BiPt₂O₆ [P-31m] by r²SCAN => O 2p orbital occupancy per atom 4.9, occupied O 2p band center relative to the Fermi level -3.89 eV
Cs₂NaAsO₄ [P2₁/m] by r²SCAN => Cs 5p orbital occupancy per atom 5.9, mean energy of the filled cesium 5p states measured from the valence band edge -6.68 eV, As 4s orbital occupancy per atom 0.5, mean energy of the filled arsenic 4s states measured from the valence band edge -7.32 eV, As 4p orbital occupancy per atom 1.2, mean energy of the filled arsenic 4p states measured from the valence band edge -3.67 eV
Ti₃TaC₂N₂ [R-3m] by r²SCAN => N 2p orbital occupancy per atom 4.2, occupied N 2p band center relative to the Fermi level -5.28 eV
ScTiAl₂ [P4/mmm] by r²SCAN => Sc 3d orbital occupancy per atom 2.0, occupied Sc 3d band center relative to the Fermi level -1.61 eV, Ti 3d orbital occupancy per atom 3.0, occupied Ti 3d band center relative to the Fermi level -1.46 eV, Al 3p orbital occupancy per atom 2.4, occupied Al 3p band center relative to the Fermi level -2.77 eV
Sc₃Ni₃Si [C2/m] by r²SCAN => Sc 3d orbital occupancy per atom 1.9, occupied Sc 3d band center relative to the Fermi level -1.94 eV, Ni 3d orbital occupancy per atom 8.9, occupied Ni 3d band center relative to the Fermi level -2.16 eV, Si 3p orbital occupancy per atom 3.3, occupied Si 3p band center relative to the Fermi level -3.51 eV
Rb4Ac3NpTe8 [R-3m] by r²SCAN+rVV10 => Np 5f orbital occupancy per atom 4.2, mean energy of the filled neptunium 5f states measured from the valence band edge -0.52 eV, Te 5s orbital occupancy per atom 1.7, mean energy of the filled tellurium 5s states measured from the valence band edge -10.04 eV, Te 5p orbital occupancy per atom 4.7, mean energy of the filled tellurium 5p states measured from the valence band edge -1.70 eV
C14H16N10O8S2 [P-1] by r²SCAN+rVV10 => C 2p orbital occupancy per atom 2.6, mean energy of the filled carbon 2p states measured from the valence band edge -5.07 eV, H 1s orbital occupancy per atom 0.6, mean energy of the filled hydrogen 1s states measured from the valence band edge -5.40 eV, O 2p orbital occupancy per atom 4.4, mean energy of the filled oxygen 2p states measured from the valence band edge -3.92 eV
Rb₆GaAs₃ [P2₁/m] by r²SCAN+rVV10 => Rb 4p orbital occupancy per atom 6.0, mean energy of the filled rubidium 4p states measured from the valence band edge -12.40 eV, Ga 4s orbital occupancy per atom 1.1, mean energy of the filled gallium 4s states measured from the valence band edge -6.40 eV, Ga 4p orbital occupancy per atom 2.0, As 4s orbital occupancy per atom 1.7
Sc₂AsTe [P6₃/mmc] by r²SCAN => Sc 3d orbital occupancy per atom 1.9, occupied Sc 3d band center relative to the Fermi level -2.80 eV, As 4s orbital occupancy per atom 1.6, occupied As 4s band center relative to the Fermi level -11.47 eV, As 4p orbital occupancy per atom 4.1, occupied As 4p band center relative to the Fermi level -3.39 eV
ZrCuZn [P6₃/mmc] by r²SCAN => Zr 4d orbital occupancy per atom 3.5, occupied Zr 4d band center relative to the Fermi level -2.09 eV, Cu 3d orbital occupancy per atom 9.7, occupied Cu 3d band center relative to the Fermi level -3.36 eV, Zn 3d orbital occupancy per atom 9.9, occupied Zn 3d band center relative to the Fermi level -7.43 eV
Sc6CO2N3 [C2/m] by r²SCAN => N 2p orbital occupancy per atom 4.3, occupied N 2p band center relative to the Fermi level -4.09 eV
Y₂MgSnO₆ [R3] by r²SCAN => Y 4d orbital occupancy per atom 1.2, mean energy of the filled yttrium 4d states measured from the valence band edge -2.13 eV, Sn 5s orbital occupancy per atom 0.6, mean energy of the filled tin 5s states measured from the valence band edge -5.82 eV, Sn 5p orbital occupancy per atom 0.9, mean energy of the filled tin 5p states measured from the valence band edge -3.25 eV
Cs₂Mg₂Te₂Se [C2/m] by r²SCAN+rVV10 => Cs 5p orbital occupancy per atom 6.0, mean energy of the filled cesium 5p states measured from the valence band edge -8.01 eV, Te 5s orbital occupancy per atom 1.9, mean energy of the filled tellurium 5s states measured from the valence band edge -9.93 eV, Te 5p orbital occupancy per atom 5.3, mean energy of the filled tellurium 5p states measured from the valence band edge -1.33 eV
Cu₂CoO₄ [Fd-3m] by r²SCAN+U => Cu 3d orbital occupancy per atom 9.0, occupied Cu 3d band center relative to the Fermi level -5.21 eV, Co 3d orbital occupancy per atom 7.1, occupied Co 3d band center relative to the Fermi level -3.13 eV, O 2p orbital occupancy per atom 5.1, occupied O 2p band center relative to the Fermi level -3.83 eV
Ra2BiIrO6 [Fm-3m] by r²SCAN => O 2p orbital occupancy per atom 5.1, occupied O 2p band center relative to the Fermi level -3.60 eV
RbNaCo₂Cl₆ [C2/c] by r²SCAN+U+rVV10 => Rb 4p orbital occupancy per atom 6.0, mean energy of the filled rubidium 4p states measured from the valence band edge -8.88 eV, Co 3d orbital occupancy per atom 7.2, mean energy of the filled cobalt 3d states measured from the valence band edge -2.90 eV, Cl 3p orbital occupancy per atom 5.6, mean energy of the filled chlorine 3p states measured from the valence band edge -1.76 eV
CsKCuBr₄ [P2₁/m] by r²SCAN+U+rVV10 => Cs 5p orbital occupancy per atom 6.0, mean energy of the filled cesium 5p states measured from the valence band edge -6.96 eV, K 3p orbital occupancy per atom 6.0, mean energy of the filled potassium 3p states measured from the valence band edge -12.29 eV, Cu 3d orbital occupancy per atom 9.4, mean energy of the filled copper 3d states measured from the valence band edge -3.48 eV
Sr₂Cu₆Zn₃ [R-3c] by r²SCAN => Cu 3d orbital occupancy per atom 9.8, occupied Cu 3d band center relative to the Fermi level -2.99 eV, Zn 3d orbital occupancy per atom 10, occupied Zn 3d band center relative to the Fermi level -7.52 eV
Ca₄Pd₃ [R-3m] by r²SCAN => Pd 4d orbital occupancy per atom 9.7, occupied Pd 4d band center relative to the Fermi level -2.90 eV
Li₂PuAt₆ [P-31m] by r²SCAN+rVV10 => Pu 6d orbital occupancy per atom 2.3, mean energy of the filled plutonium 6d states measured from the valence band edge -3.20 eV, Pu 5f orbital occupancy per atom 5.1, mean energy of the filled plutonium 5f states measured from the valence band edge -1.27 eV, At 6p orbital occupancy per atom 5.2, mean energy of the filled astatine 6p states measured from the valence band edge -1.38 eV
ScZrMnNi3 [R3m] by r²SCAN => Sc 3d orbital occupancy per atom 1.9, occupied Sc 3d band center relative to the Fermi level -2.19 eV, Zr 4d orbital occupancy per atom 3.2, occupied Zr 4d band center relative to the Fermi level -2.41 eV, Mn 3d orbital occupancy per atom 5.7, occupied Mn 3d band center relative to the Fermi level -2.72 eV
MgCo₂Al₉ [P6/mmm] by r²SCAN => Co 3d orbital occupancy per atom 8.2, occupied Co 3d band center relative to the Fermi level -1.98 eV, Al 3p orbital occupancy per atom 2.2, occupied Al 3p band center relative to the Fermi level -3.63 eV
CeAuN [P4/nmm] by r²SCAN => N 2p orbital occupancy per atom 3.6, mean energy of the filled nitrogen 2p states measured from the valence band edge -2.55 eV
Ba7Sb4O [C2/m] by r²SCAN+rVV10 => Ba 5p orbital occupancy per atom 5.9, mean energy of the filled barium 5p states measured from the valence band edge -13.31 eV, Sb 5s orbital occupancy per atom 1.8, mean energy of the filled antimony 5s states measured from the valence band edge -7.63 eV, Sb 5p orbital occupancy per atom 4.9, mean energy of the filled antimony 5p states measured from the valence band edge -0.82 eV
LaCoSn₃ [I4mm] by r²SCAN => La 5d orbital occupancy per atom 2.2, occupied La 5d band center relative to the Fermi level -2.68 eV, La 4f orbital occupancy per atom 0.2, occupied La 4f band center relative to the Fermi level -1.40 eV, Co 3d orbital occupancy per atom 8.1, occupied Co 3d band center relative to the Fermi level -1.61 eV
Zr₅Ge₄ [P4₁2₁2] by r²SCAN => Zr 4d orbital occupancy per atom 3.1, occupied Zr 4d band center relative to the Fermi level -1.92 eV, Ge 4s orbital occupancy per atom 1.3, occupied Ge 4s band center relative to the Fermi level -8.92 eV, Ge 4p orbital occupancy per atom 3.0, occupied Ge 4p band center relative to the Fermi level -2.89 eV
Ba₂FeRuO₆ [Fm-3m] by r²SCAN+U => O 2p orbital occupancy per atom 5.1, mean energy of the filled oxygen 2p states measured from the valence band edge -2.63 eV
TlO(OH) [Pmn2₁] by r²SCAN => H 1s orbital occupancy per atom 0.3, mean energy of the filled hydrogen 1s states measured from the valence band edge -5.38 eV
N₃SO₂F [Cc] by r²SCAN+rVV10 => N 2p orbital occupancy per atom 3.1, mean energy of the filled nitrogen 2p states measured from the valence band edge -4.19 eV, S 3p orbital occupancy per atom 1.5, mean energy of the filled sulfur 3p states measured from the valence band edge -6.97 eV, O 2p orbital occupancy per atom 4.7, mean energy of the filled oxygen 2p states measured from the valence band edge -2.62 eV
CsRb2PaO4 [C2/m] by r²SCAN => Pa 5f orbital occupancy per atom 1.5, mean energy of the filled protactinium 5f states measured from the valence band edge -1.24 eV, O 2p orbital occupancy per atom 4.9, mean energy of the filled oxygen 2p states measured from the valence band edge -1.54 eV
double perovskite Sr₂CrOsO₆ [R-3] by r²SCAN+U => Cr 3d orbital occupancy per atom 4.1, mean energy of the filled chromium 3d states measured from the valence band edge -3.40 eV, Os 5d orbital occupancy per atom 5.3, mean energy of the filled osmium 5d states measured from the valence band edge -4.90 eV, O 2p orbital occupancy per atom 5.1, mean energy of the filled oxygen 2p states measured from the valence band edge -4.09 eV
La₂Pd₅Cu₅ [Pmmm] by r²SCAN => Cu 3d orbital occupancy per atom 9.7, occupied Cu 3d band center relative to the Fermi level -2.88 eV